First-principles data

With optB88-vdW, we obtain for a neutral Pt interstitial (Pt_i) in Sn3Pt2RhLa3 in P31m, #157 (27-atom cell, from the pure elements) (remark: doubtful: it includes the strain energy of another functional's geometry) a formation energy of 2.39 eV. Calculations on a neutral vacancy on the Zn sublattice (V_Zn) (site 2 of 4) in Ga3Zn7 in P-1, #2 (30-atom cell, Zn-rich) with DFT-r2SCAN (remark: doubtful) yield a formation energy of 0.11 eV. With DFT-HSE06, we obtain for a neutral vacancy on the Ge sublattice (V_Ge) (site 7 of 11) in SnGe15 in Amm2, #38 (32-atom cell, Sn-rich) (remark: doubtful: it includes the strain energy of another functional's geometry) a formation energy of 2.14 eV. Calculations on a neutral vacancy on the Mg sublattice (V_Mg) (next to 3 In, 7 Mg and 3 Zn) in InZnMg3 in C2/m, #12 (30-atom cell, from the pure elements) with DFT-HSE06 (remark: doubtful: it includes the strain energy of another functional's geometry) yield a formation energy of 0.68 eV. Calculations on a neutral vacancy on the As sublattice (V_As) (site 3 of 8) in Al5Ga3As8 in Pm, #6 (32-atom cell, from the pure elements) with DFT (LDA) (remark: doubtful: it includes the strain energy of another functional's geometry) yield a formation energy of 3.94 eV. Calculations on neutral interstitial C (C_i) in Mg5Ca2As3N2 in I4/mmm, #139 (24-atom cell, from the pure elements) with DFT-r2SCAN yield a formation energy of 2.32 eV. With DFT-r2SCAN, we obtain for a neutral O vacancy (site 1 of 3) in AgInSe2O8 in C2/m (36-atom cell, from the pure elements) a formation energy of 1.18 eV. With TM, we obtain for neutral interstitial N (N_i) in Sc6Mg2C in Fm-3m, #225 (36-atom cell, from the pure elements) (remark: doubtful: it includes the strain energy of another functional's geometry) a formation energy of -4.14 eV. Calculations on a neutral vacancy on the O sublattice (V_O) (site 1 of 4) in Pb3RuO6 in Cmc21, #36 (40-atom cell, from the pure elements) with SevenNet-0 (machine-learned potential) (remark: doubtful: it includes the strain energy of another functional's geometry) yield a formation energy of 2.02 eV. Calculations on a neutral Cr vacancy (site 3 of 3) in Cr5S8 in C2/m (26-atom cell, Cr-rich) with DFT-HSE06 (remark: not the ground state; doubtful: it includes the strain energy of another functional's geometry) yield a formation energy of 3.95 eV. Calculations on a neutral Li interstitial in HfSn2S6 in P-3m1 (36-atom cell, from the pure elements) with r²SCAN+D3(BJ) yield a formation energy of -1.83 eV. With PET-OMat-S (machine-learned potential), we obtain for a neutral Si vacancy (site 2 of 3) in GeSi5 in P2/c (48-atom cell, Ge-rich) a formation energy of 3.37 eV.